formula, case, functional, remark, result
GaAlAs2 (P-4m2) with Mg on 12.5% of the Al sites (1.4×10²¹ cm⁻³), "ordered alloy, periodic array of neutral dopants, at the undoped r2SCAN lattice, no spin-orbit coupling", r2SCAN, not checked against measurements, "ΔE_VBM (doped minus undoped, host cores aligned) 0.108 eV; spectral weight retained by the valence band edge 95 %; proportion of the VBM wavefunction residing on Mg 0.9 %; doping-induced conduction band edge shift (aligned at the host cores) 0.071 eV; conduction-band-edge spectral weight after doping 98 %; atom-projected weight of Mg at the conduction band edge E_C 0.2 %"
"2H-MoTe2:I (P63/mmc, 6.25% Te-site substitution, [I] = 1.6×10²¹ cm⁻³)", "bulk, neutral dopants in a periodic supercell, pristine r2SCAN+rVV10 lattice constants, 3m site symmetry, SOC neglected", TASK on r²SCAN+rVV10 geometries, "not checked against measurements; another form is close in energy, and other methods may prefer it; its carriers are neither clearly free nor bound", "ΔE_VBM (doped minus undoped, host cores aligned) -0.066 eV; spectral weight retained by the valence band edge 93 %; proportion of the VBM wavefunction residing on I 0.4 %"
"GaAlAs2:Se (P-4m2, 6.25% of As sites, [Se] = 1.4×10²¹ cm⁻³)", "chemically ordered alloy, periodic neutral impurities, r2SCAN lattice of the undoped host, spin-orbit coupling neglected", r2SCAN, not checked against measurements, "ΔE_VBM (doped minus undoped, host cores aligned) -0.127 eV; spectral weight retained by the valence band edge 97 %; proportion of the VBM wavefunction residing on Se 2.9 %; doping-induced conduction band edge shift (aligned at the host cores) -0.113 eV; conduction-band-edge spectral weight after doping 98 %; atom-projected weight of Se at the conduction band edge E_C 2.8 %"
2H-stacked WS2 (P63/mmc) in which nitrogen substitutes for 1% of the sulfur atoms (impurity density 3.7×10²⁰ cm⁻³), "bulk layered host at its undoped r2SCAN+rVV10 lattice constants, regularly spaced neutral dopants, without spin-orbit effects", TASK on r²SCAN+rVV10 geometries, not checked against measurements, "ΔE_VBM (doped minus undoped, host cores aligned) 0.111 eV; spectral weight retained by the valence band edge 86 %; proportion of the VBM wavefunction residing on N 3.8 %; doping-induced conduction band edge shift (aligned at the host cores) 0.028 eV; conduction-band-edge spectral weight after doping 97 %; atom-projected weight of N at the conduction band edge E_C 0.1 %"
In2O3 (Ia-3) doped with arsenic to 9.5×10²⁰ cm⁻³ (3.12% of the indium sites), "periodically repeated neutral dopants, site with 6 O neighbors and point symmetry 1, r2SCAN lattice constants of the pristine host, no SOC", HSE06 on r²SCAN geometries, "not checked against measurements; another form is close in energy, and other methods may prefer it", "ΔE_VBM (doped minus undoped, host cores aligned) -0.002 eV; spectral weight retained by the valence band edge 91 %; proportion of the VBM wavefunction residing on As 0.1 %"
"zirconium-doped Zn2SnO4 (P4122) (Zr on 6.25% of Sn sites, 7.7 × 10²⁰ Zr atoms per cm³)", "periodic dopants in charge state q = 0, undoped lattice parameters from r2SCAN, w/o SOC", TASK on r²SCAN geometries, not checked against measurements, "ΔE_VBM (doped minus undoped, host cores aligned) -0.005 eV; spectral weight retained by the valence band edge 99 %; proportion of the VBM wavefunction residing on Zr 0.0 %; doping-induced conduction band edge shift (aligned at the host cores) 0.087 eV; conduction-band-edge spectral weight after doping 97 %; atom-projected weight of Zr at the conduction band edge E_C 0.3 %"
"2H-MoSe2:I (P63/mmc, 6.25% Se-site substitution, [I] = 2.0×10²¹ cm⁻³)", "bulk layered host at its undoped r2SCAN+rVV10 lattice constants, regularly spaced neutral dopants, without spin-orbit effects", LAK on r²SCAN+rVV10 geometries, not checked against measurements; its carriers are neither clearly free nor bound, "ΔE_VBM (doped minus undoped, host cores aligned) -0.033 eV; spectral weight retained by the valence band edge 95 %; proportion of the VBM wavefunction residing on I 0.4 %; minority-spin VBM minus majority-spin VBM 0.091 eV"
"Nb_Mg-doped MgZnO2 (Pmc21) at 12.5% site fraction, 2.6×10²¹ Nb/cm³", "chemically ordered alloy, periodic neutral impurities, r2SCAN lattice of the undoped host, spin-orbit coupling neglected", r2SCAN, not checked against measurements, "ΔE_VBM (doped minus undoped, host cores aligned) -0.140 eV; spectral weight retained by the valence band edge 89 %; proportion of the VBM wavefunction residing on Nb 0.7 %; minority-spin VBM minus majority-spin VBM 0.021 eV; doping-induced conduction band edge shift (aligned at the host cores) -0.121 eV; conduction-band-edge spectral weight after doping 96 %"
"InAlP2:Sn (P-4m2, 12.5% of Al sites, [Sn] = 1.4×10²¹ cm⁻³)", "chemically ordered alloy, periodic neutral impurities, r2SCAN lattice of the undoped host, spin-orbit coupling neglected", HSE06 on r²SCAN geometries, not checked against measurements; its carriers are neither clearly free nor bound, "ΔE_VBM (doped minus undoped, host cores aligned) -0.045 eV; spectral weight retained by the valence band edge 97 %; proportion of the VBM wavefunction residing on Sn 1.2 %; doping-induced conduction band edge shift (aligned at the host cores) -0.068 eV; conduction-band-edge spectral weight after doping 98 %; atom-projected weight of Sn at the conduction band edge E_C 5.3 %"
F-43m InSb host with bismuth incorporated at 3.12% of the antimony lattice positions (4.5×10²⁰ cm⁻³), "neutral dopants in a periodic supercell, lattice constants fixed at the undoped r2SCAN+rVV10 values, without SOC", TASK on r²SCAN geometries, not checked against measurements, "ΔE_VBM (doped minus undoped, host cores aligned) 0.017 eV; spectral weight retained by the valence band edge 100 %; proportion of the VBM wavefunction residing on Bi 2.8 %; doping-induced conduction band edge shift (aligned at the host cores) -0.030 eV; conduction-band-edge spectral weight after doping 99 %; atom-projected weight of Bi at the conduction band edge E_C 1.7 %"
2H-WS2 (P63/mmc) with F on 6.25% of the S sites (2.3×10²¹ cm⁻³), "bulk layered crystal, periodic array of neutral dopants, at the undoped r2SCAN+rVV10 lattice, site symmetry m, no spin-orbit coupling", r²SCAN on r²SCAN+rVV10 geometries, "not checked against measurements; another form is close in energy, and other methods may prefer it", "ΔE_VBM (doped minus undoped, host cores aligned) -0.042 eV; spectral weight retained by the valence band edge 95 %; proportion of the VBM wavefunction residing on F 0.6 %; minority-spin VBM minus majority-spin VBM 0.043 eV; doping-induced conduction band edge shift (aligned at the host cores) -0.024 eV; conduction-band-edge spectral weight after doping 69 %"
2H-stacked MoS2 (P63/mmc) in which iron substitutes for 4.17% of the molybdenum atoms (impurity density 7.7×10²⁰ cm⁻³), "bulk layered crystal, periodic neutral dopants, undoped r2SCAN+rVV10 lattice, site symmetry mm2, no SOC", r²SCAN on r²SCAN+rVV10 geometries, "not checked against measurements; another form is close in energy, and other methods may prefer it", "ΔE_VBM (doped minus undoped, host cores aligned) -0.001 eV; spectral weight retained by the valence band edge 70 %; proportion of the VBM wavefunction residing on Fe 8.3 %; minority-spin VBM minus majority-spin VBM -0.081 eV; doping-induced conduction band edge shift (aligned at the host cores) 0.004 eV; conduction-band-edge spectral weight after doping 80 %"